[rev-vdW-DF2] reaction Ir(CH2CH)(C2H4)(acac)* → Ir(C2H4)(acac)* + CH2CH* on Ir(100), acac: acetylacetonate (remark: this method missed its lab check): activation barrier from the adsorbed reactant = 0.84 eV
[r²SCAN+rVV10//rev-vdW-DF2] the reaction Co(EtCp)2* → Co(cyclo[C(CHCH3)CHCHCHCH])(EtCp)* + H* on Si-terminated CoSi2(111) precovered with 8.1 H per nm², 1.49 nm² cell (remark: the same calculation in rev-vdW-DF2 missed its lab check on clean surfaces' barriers; the layer has a lower arrangement that the search missed): activation barrier from the adsorbed reactant = 1.24 eV